According to DFT (PBEsol), antiperovskite Ca3SnO (space group Pm-3m) has a shear elastic modulus of 50 GPa and a modulus of elasticity in tension of 118 GPa.
At the r2SCAN+rVV10 level, InGaTeO6 (space group P4_2nm, no. 102) shows a shear elastic modulus of 91 GPa and a modulus of elasticity in tension of 238 GPa.
According to DFT (r2SCAN), DyScRu4Si2C2 (space group Amm2, no. 38) has a shear elastic modulus of 77 GPa and a modulus of elasticity in tension of 206 GPa.
At the DFT (r2SCAN) level, YTa2N4 (space group Cmcm, no. 63) shows a shear elastic modulus of 165 GPa and a modulus of elasticity in tension of 410 GPa.
According to DFT (r2SCAN), CuInTiTe3 (space group P2_1/m, no. 11) has a shear elastic modulus of 15 GPa and a modulus of elasticity in tension of 39 GPa.